W (111), 10.0 Å film / GGA-PBEsol / specific surface energy: 3.85 J/m^2; vs measured: W (Im-3m): mean surface energy = 2.8 J/m² (solid-vapor surface)
monoclinic MgAl₅ (010) (C2/m, no. 12), 5.8 Å film / SevenNet-0 (machine-learned potential) / specific surface energy: 0.69 J/m^2
hexagonal Mn₃Pt (0001) (P6₃/mmc, no. 194), 5.9 Å film / MACE-MPA-0 (machine-learned potential) / specific surface energy: 1.64 J/m^2
Fe2Co (Fmmm), (100) surface, 7.1 Å film / WC (remark: doubtful: it includes the strain energy of another functional's geometry) / specific surface energy: 2.89 J/m^2